* ZrScSi₃ (space group Pmmn, No. 59): DFT-r2SCAN width of the hyperbolic range of photon energy 0.00 eV, chroma C* 1, lightness L* 75, redness a* 0.00, yellowness b* 1, least plasma energy over polarisations 2.47 eV
* Hg₄Ca₃Te (space group R-3m, No. 166): DFT-r2SCAN root-mean-square Fermi velocity 6.11 10⁵ m/s, ratio of the middle to the lowest plasma frequency 7.5
* AlLiC (space group R-3m, No. 166): DFT-HSE06 calculated band gap 1.69 eV
* Tl4HgI2Cl4 (space group P4/mnc): r2SCAN+rVV10 density 6.95 g/cm³, cohesive energy 2.61 eV/atom
* HgRbBr (space group P4/nmm, No. 129): DFT-HSE06 volume 56.3 Å³ per atom
* NaTa(BO3)2 (space group R-3c): DFT-r2SCAN density 4.79 g/cm³, energy above competing phases 27 meV/atom, cohesive energy 6.57 eV/atom
* CsI2Br (space group Pnma): r2SCAN+rVV10 density 4.55 g/cm³, energy above competing phases -16 meV/atom, cohesive energy 2.35 eV/atom
* YbAuHg (space group P-62m): PBEsol, at 300 K with vibrations volume at 300 K with vibrations by PBEsol 22.44 Å³ per atom
* α-GaGeTe: rev-vdW-DF2 density 5.28 g/cm³, states at Fermi level 0.01 per eV per atom; vs measured: density 5.46 g/cm³ (rhombohedral, calculated from lattice parameters, X-ray)
* MnBr₂ (space group P-3m1, No. 164): r2SCAN+U+rVV10 largest atomic moment 4.57 μB, magnetisation 0.00 T, lead of parallel spins over the best other order -1 meV per magnetic atom; vs measured: ordered moment 5 μB (trigonal, for Mn, 1.35 K)
* LiNaO (space group Cmce, No. 64): r2SCAN+U magnetic moment 0.00 μB per atom
* K₂MgC₂O₆ (space group R-3m, No. 166): DFT-r2SCAN magnetic moment 0.00 μB per atom